Compound & Case & Theory & e²qQ/h for ⁶⁹Ga [MHz] & Asymmetry of the EFG tensor & Voronoi spin population of the atom [electrons] & Local s-channel spin population (PAW-sphere projection) [electrons] & Integrated p spin density inside the atomic PAW sphere [electrons] & d-projected spin magnetization within the atom's PAW sphere [electrons] \\
\hline
GaN & $\mathrm{Mg_{Ga}}$-$\mathrm{Cd_{Ga}}$, charge 0, spin 1, about Cs symmetry, nucleus: Ga with 4 N at 1.93 to 1.96 Å, 5.2 Å from the atom with the most spin & HSE06 & 11.0 & 0.42 & -0.004 & -0.005 & -0.007 & 0.009 \\